Cs2TeI4 in I4/mmm, (101) surface, 6.4 Å film by HISS → calculated E_gap 3.00 eV
Nb5Mo3(110) surface in #123, film thickness 11.3 Å by r2SCAN meta-GGA → density of states within about 0.2 eV of the Fermi energy 0.907 states/eV per atom
InAl2As3 in P1, neutral In vacancy (site 2 of 2), 24-atom cell by DFT (PBEsol) → calculated max. energy gap near E_F 0.741 eV, calculated HOMO-LUMO energy gap ΔE_HL 0.000 eV
Cd5SSe3Te in #160 by r2SCAN meta-GGA → volume per atom 29.3 A^3/atom
CoPt2 in I4/mmm, (110) surface, 9.6 Å film by PET-OMat-S (machine-learned potential) → γ_surf 2.16 J/m2
Ca2Rh in Fm-3m, (111) surface, 11.8 Å film by optB86b-vdW (remark: doubtful: it includes the strain energy of another functional's geometry) → γ_surf 0.69 J/m2
lithium peroxide(11-20) surface in #187, film thickness 6.2 Å by HSE06 hybrid DFT → valence band maximum below the vacuum level 4.72 eV
antifluorite Mg2Ge in Fm-3m by DFT-LDA → heat of formation -0.31 eV per atom; vs expt.: formation enthalpy -115 kJ/mol (298 K, derived from thermodynamic data)